Computed values

With LAK on r2SCAN geometries, we obtain for an O atom (bonded to 1 Ga and 2 Zn; 3.12 Å from the defect) at interstitial H (charge -1; as H on metal; nearest metals Ga at 1.8 Å, Zn at 1.8 Å, Zn at 2.0 Å, Ga at 2.7 Å and In at 3.5 Å) in melt-quenched amorphous InGaZnO4 (quench rate 270 K/ps) (remark: such values missed their lab check; a learned potential made the glass; usually not the lowest form at this charge) a ¹⁷O NMR quadrupolar coupling parameter C_Q of 5.02 MHz.